## HfMoN₂ [P-6m2], -4.5% biaxial strain in (0001), no Poisson relaxation
PET-OMAD-S (machine-learned potential) results
strain energy: 106.9 meV/atom
mean in-plane stress (negative in compression): -35.21 GPa

## BiSb₃Te₆ [R3m], -1% equibiaxial strain in (0001)
LDA results
strain energy: 1.473 meV/atom
mean in-plane stress (negative in compression): -0.762 GPa

## Na₂Hf₃Cl₈ [R3m], +3% equibiaxial strain in (11-20)
GGA-PBEsol results
strain energy: 7.161 meV/atom
mean in-plane stress (negative in compression): 1.807 GPa

## ordered Mo₀.₂₅W₀.₇₅ [Fm-3m], +1% equibiaxial strain in (001)
EAM (force field) results
strain energy: 5.323 meV/atom
mean in-plane stress (negative in compression): 5.311 GPa

## ordered Hf₀.₇₅Ti₀.₂₅S₂, sheet, biaxial strain ε∥ = -2%
GGA-PBEsol results
strain energy: 9.344 meV/atom
mean in-plane 2D stress (positive = tensile): -2.155 N/m

## ordered Al₀.₂₅In₀.₇₅N [Cm], -1.5% equibiaxial strain in (010)
PET-OMAD-S+D3(BJ) (machine-learned potential) results
strain energy: 5.001 meV/atom
mean in-plane stress (negative in compression): -3.754 GPa

## ZnCd₅Te₆ [P31m], -2% equibiaxial strain in (0001)
r²SCAN results
strain energy: 7.247 meV/atom
mean in-plane stress (negative in compression): -1.617 GPa

## ordered Mg₀.₅Zn₀.₅O [P4/mmm], uniaxial strain ε = -1.6% along [110]
PET-OMAD-S+D3(BJ) (machine-learned potential) results
strain energy: 1.812 meV/atom
uniaxial tensile stress (negative in compression): -3.945 GPa

## FePt₂Ni₄ [R-3m], -2.4% equibiaxial strain in (0001)
PET-OMat-S (machine-learned potential) results
strain energy: 24.04 meV/atom
mean in-plane stress (negative in compression): -13.42 GPa

## Pd3Nb2S8 [Pbam], -1.5% biaxial strain in the (001) plane
GGA-PBE results
strain energy: 1.388 meV/atom
mean in-plane stress (negative in compression): -0.726 GPa

## NbW₂S₆, sheet, +2.4% uniaxial strain along the shortest lattice vector, other dimensions fixed
PET-MAD-S 1.6 (machine-learned potential) results
strain energy: 6.564 meV/atom
σ2D (uniaxial, tensile positive): 2.810 N/m

## PbSrTi₂O₆ [P4/mmm], +3% shear deformation between [110] and [001]
CHGNet 0.3.0 (machine-learned potential) results
strain energy: 1.650 meV/atom
shearing stress (τ): 2.045 GPa

## ordered Sc₀.₆Al₀.₄N [R-3m], +1.2% equibiaxial strain in (0001)
GGA-PBEsol results
strain energy: 4.623 meV/atom
mean in-plane stress (negative in compression): 6.279 GPa

## ordered Ba₃Si₀.₅Ge₀.₅O₅ [I-42m], +1% biaxial strain in (110), no Poisson relaxation
rigid-ion Morse (force field) results
strain energy: 1.584 meV/atom
mean in-plane stress (negative in compression): 1.427 GPa

## Ru₅Pt₃ [P-6m2], +2% equibiaxial strain in (0001)
MACE-MPA-0 (machine-learned potential) results
strain energy: 20.75 meV/atom
mean in-plane stress (negative in compression): 10.79 GPa

## ordered Cd₀.₅Hg₀.₅Te [R3m], uniaxial strain ε = +1.5% along [0001]
PET-OMat-S (machine-learned potential) results
strain energy: 1.203 meV/atom
uniaxial tensile stress (negative in compression): 0.729 GPa

## CuBiOTe [P4/nmm], +1% biaxial strain in the (001) plane
r²SCAN results
strain energy: 1.461 meV/atom
mean in-plane stress (negative in compression): 1.255 GPa

## ordered Ga₀.₇₅Al₀.₂₅P₀.₇₅As₀.₂₅ [R3m], -3% equibiaxial strain in (11-20)
PET-OMat-S+D3(BJ) (machine-learned potential) results
strain energy: 20.09 meV/atom
mean in-plane stress (negative in compression): -5.225 GPa

## Ti₄Pt₃NiGe₄ [R3m], -1.5% equibiaxial strain in (0001)
PET-OMat-S (machine-learned potential) results
strain energy: 6.631 meV/atom
mean in-plane stress (negative in compression): -4.178 GPa

## ordered Sn₀.₅Ge₀.₂₅Si₀.₂₅O₂ [P2/m], +1.5% equibiaxial strain in (001)
rigid-ion Morse (force field) results
strain energy: 5.687 meV/atom
mean in-plane stress (negative in compression): 5.756 GPa

## ordered Cd₀.₅Zn₀.₅S [P3m1], uniaxial strain ε = -1.2% along [1-100]
Stillinger-Weber (force field) results
strain energy: 1.103 meV/atom
uniaxial tensile stress (negative in compression): -1.322 GPa

## NiPt [P-6m2], uniaxial strain ε = +3.6% along [0001]
MEAM (force field) results
strain energy: 11.55 meV/atom
uniaxial tensile stress (negative in compression): 7.659 GPa

## Pb₅Ge₁₁ [P3m1], +3% equibiaxial strain in (0001)
PET-OMat-S (machine-learned potential) results
strain energy: 14.60 meV/atom
mean in-plane stress (negative in compression): 2.535 GPa

## ordered Si₀.₅Ge₂.₅N₄ [Pm], +0.75% equibiaxial strain in (001)
PET-MAD-S 1.6+D3(BJ) (machine-learned potential) results
strain energy: 1.513 meV/atom
mean in-plane stress (negative in compression): 2.757 GPa